First-principles data

HfSnS4 [P2/m] was studied in rVV10, where its heat of formation equals -1.04 eV atom⁻¹. Ga2ScB3N6 [P-62m] (on the lattice of Ga2AlB3N6) was studied in SCAN (remark: doubtful), where its direction-averaged hole mass mh (harmonic mean) equals 0.943 m₀. Within rigid-ion Morse (force field), Ruddlesden-Popper Ba2SnO4 [I4/mmm] (+1% uniaxial strain along [110]) is found to have an E_strain of 0.859 meV atom⁻¹ and a uniaxial stress (+ tensile, − compressive) of 1.671 GPa. Within DFT-PBEsol, rhombohedral ordered GeS₀.₅Te₀.₅ [R3m, no. 160] (ε_biax = -0.75% in the (0001) plane) is found to have a frequency of the lowest Γ-point optical mode (negative values denote imaginary frequencies) of 62.40 1/cm. YLuTa2O8 [I-4] was studied in DFT-PBEsol, where its electron effective mass equals 1.88 m₀. Within DFT-r2SCAN, tetragonal Cr₃Nb₂ [I4/mmm, no. 139] is found to have a heat of formation of 0.23 eV atom⁻¹. Within DFT (LDA), ferroelectric lithium tantalate [R3c, no. 161] is found to have a calculated minimum vertical band gap of 3.734 eV. Measurements on LiTaO3 (R3c) find a smallest direct gap of 4.9 eV (298 K). TaPt2Se3Te3 [Cm] (at 4 GPa) was studied in rVV10, where its V/N equals 23.7 Å³/atom. Within DFT-PBEsol, Cs2HfI3Cl3 [Fmm2] (remark: doubtful) is found to have an electron effective mass of 1.18 m₀. Within DFT-PBEsol, hexagonal lead(II) telluride [P6₃/mmc, no. 194] is found to have a calculated minimum vertical band gap of 1.029 eV. Experiment gives PbTe (rocksalt, Fm-3m) a smallest direct gap of 0.32 eV (300 K). Within DFT-PBEsol, Ge3Si4C5 [P3m1] is found to have a V/N of 12.5 Å³/atom. rhombohedral Sb₄S₃ [R3̄m, no. 166] (ε_biax = -1% in the (0001) plane) was studied in rev-vdW-DF2, where its E_strain equals 1.424 meV atom⁻¹ and its mean in-plane stress σ∥ (positive = tensile) equals -0.863 GPa.